Calculated properties

aqueous [Sc(SO4)(OH)(H2O)5] complex, pentagonal bipyramidal, singlet, ligand bound by 1 sulfuryl O; ligand, in any protonation state: sulfate
functional: ωB97M-V/SMD//B3LYP-D4 with no outer waters
Wiberg bond order from Sc to the ligand's sulfuryl O: 0.43
Wiberg bond order from Sc to hydroxide: 0.83
lowest Wiberg bond order from Sc to water: 0.27
highest Wiberg bond order from Sc to water: 0.33